{"compound": "gaseous Rh(Me-amd)(cod)⁻", "system": "doublet, anion of: (1,5-cyclooctadiene)(N,N'-dimethylacetamidinato)rhodium", "method": "ωB97X-D3(BJ)", "remark": "the ion is at best metastable", "zero-point energy correction [eV]": 8.446}
{"compound": "gaseous BF3(PMe3)", "system": "name: trifluoro(trimethylphosphine)boron", "method": "ωB97X-D3(BJ)", "B–F distance (center to ligand) [angstrom]": 1.385, "B–P separation [angstrom]": 2.040, "F–B–F interatomic angle [°]": 113, "smallest F–B–P valence angle [°]": 105, "largest F–B–P bond angle [°]": 106}
{"compound": "clean (110) surface of molybdenum", "system": "reaction MoO2Cl2 → MoO2Cl2* (between the inhibitors) at a full inhibitor layer of 1-hexyne (bound by BuCCH → C6H9* + ½ H2; 5.9 per nm²), less one molecule per cell,, 1.54 nm² cell", "method": "rev-vdW-DF2//r2SCAN+rVV10", "remark": "not checked against measurements; the top may be a constrained point on the way into the layer", "transition-state energy relative to the separated reactants [eV]": 0.09, "activation energy Ea referenced to the adsorbed state [eV]": 0.59}
{"compound": "CHNH(ads) → CNH(ads) + H(ads) on tetragonal MoSi₂(110) (Mo/Si termination)", "method": "r2SCAN+rVV10//rev-vdW-DF2", "remark": "not checked against measurements", "ΔE_rxn (species adsorbed separately) [eV]": 1.05}